Computed values

Compound & Symmetry & Case & Method & Remark & Electron effective mass [m0] & measured \\
\hline
In3Ga2AlP6 & Cm & on the lattice of In3Ga2AlAs6 & PBEsol+D3(BJ) & doubtful: the gap is so narrow that the bands may be inverted & 0.03 & - \\
Ba3MgNb2O9 & P-3m1 & -3.6% uniaxial strain along [0001], other dimensions held & r²SCAN+rVV10 & - & 0.73 & - \\
yttrium indium gallium oxide Y2InGaO6 & P-6m2 & (0001) biaxial strain, ε = +1% & DFT (PBEsol) & - & 0.37 & - \\
scandium indium nitride Sc4InN5 & R-3m & (0001) biaxial strain, ε = +1% & WC & - & 0.37 & - \\
HgBrI & P-4m2 & - & DFT-LDA & - & 0.17 & - \\
aluminum niobium oxide AlNbO4 & I-4m2 & - & DFT (PBE) & doubtful & 0.55 & - \\
Si2GeO6 & C222 & at 5 GPa & DFT (PBE) & - & 0.55 & - \\
strontium lanthanum gallium oxide SrLaGaO4 & I4mm & - & DFT (PBEsol) & - & 0.64 & - \\
calcium lanthanum titanium oxide CaLa2TiO6 & P21/c & - & r2SCAN meta-GGA & doubtful: the differences between the cells may be largely numerical noise or rounding & 1.86 & - \\
magnesium zinc oxide MgZnO2 & Cm & +2.4% uniaxial strain parallel to [010] & TPSS & - & 0.26 & - \\
Hf2ZrTiO8 & Cm & - & r2SCAN meta-GGA & - & 1.18 & - \\
C5Si & P3m1 & (0001) biaxial strain, ε = -0.75% & non-SCC DFTB+LJ (tight binding) & - & 0.57 & - \\
HgCdCl2Br2 & P21/m & -1.6% uniaxial strain parallel to [010] & PBE+D3(BJ) & - & 0.35 & - \\
lanthanum bismuth aluminum oxide LaBiAl2O6 & I-42m & - & DFT (PBE) & - & 0.31 & - \\
SnO2 & P63/mmc & - & DFT (PBEsol) & - & 0.25 & SnO2 (P42/mnm): electron mass 0.3 m_e (density-of-states) \\
Li6O2ClBr & P4/mmm & - & r2SCAN meta-GGA & doubtful & 0.43 & - \\
potassium sodium chloride KNaCl2 & P-3m1 & (0001) biaxial strain, ε = +0.75% & DFT-LDA & - & 0.40 & - \\
InNbO4 & P-4m2 & at 4 GPa & DFT-LDA & doubtful & 0.67 & - \\
Sc2InN3 & P-3m1 & - & r²SCAN+D3(BJ) & - & 0.57 & - \\
indium scandium zinc oxide InScZnO4 & R3m & +3% uniaxial strain parallel to [1-100] & LAK & - & 0.29 & - \\
TiZrHf4Si2O16 & P-4m2 & - & DFT-LDA & - & 2.13 & - \\
LaScCr2O6 & R3 & at 5 GPa & DFT (PBE) & doubtful & 1.19 & - \\
Al2B2N3As & Pmm2 & under 6 GPa pressure & mBJ & - & 0.35 & - \\
magnesium zinc oxide Mg6ZnO7 & R-3m & (10-10) biaxial strain, ε = -2.25% & DFT (PBEsol) & - & 0.45 & - \\